Simulation summary

Crystal & System & Theory & Remark & Decadic logarithm of the uptake rate ratio r(W(110))/r(HfO$_{2}$) at 150 °C \\
\hline
pristine W(110) compared to a-HfO$_{2}$ with a surface OH density of 6.7 per nm² & initial uptake of tetrakis(dimethylamido)hafnium after the inhibitor (diethylamino)trimethylsilane (100 Pa; a layer with a one-molecule gap in each cell wherever it stays), precursor at 10 Pa & transition-state theory on r²SCAN+rVV10 (no better than guessing on published processes) & this method missed its lab check on sticking probabilities; first steps on ideal surfaces, not a film's selectivity; one patch of a glass that a learned potential made; this approach missed its lab check on selectivity; uptake on W(110) may be too high & 0.0 \\